Compound; Space group; Case; Theory; Remark; Electron affinity [eV]; experiment
3R-MoSSe; -; isolated sheet, 2 layers; revTPSS; doubtful; 3.66; -
MgZnI4; P2/m, #10; isolated sheet, 1 layer; LDA; -; 4.50; -
LaYO3 (001); C2/m, #12; 17.2 Å film; HSE06; -; 1.11; -
Ta2O5 (010); Pmmn, #59; 13.0 Å film; PBE; -; 4.33; Ta2O5 (phase not stated): electron affinity 3.3 eV
α-PbF2; Pnma; (001) surface, 3.8 Å film; r²SCAN; -; 1.89; -
rock-salt BaTe (110); -; 9.8 Å film; PBEsol; -; 2.58; BaTe (cubic, Fm-3m): electron affinity 1.43 eV (298 K)
SnGeS4; P2/m, #10; isolated sheet, 2 layers; LDA; -; 5.92; -
ZrTiO4 (110); C2/m, #12; 7.4 Å film; r2SCAN+D3(BJ); -; 3.67; -
ZnSnO3 (100); C2/m, #12; 6.3 Å film; HSE06@PBE; -; 5.41; -
Cs2FI (11-20); R-3m, #166; 9.6 Å film; PBE; -; 1.71; -
HfZrS4 (100); I-4m2, #119; 5.1 Å film; PBEsol; -; 5.05; -
zinc-blende SiGe (110); -; 11.9 Å film, hydrogen-capped; PBE; -; 3.47; -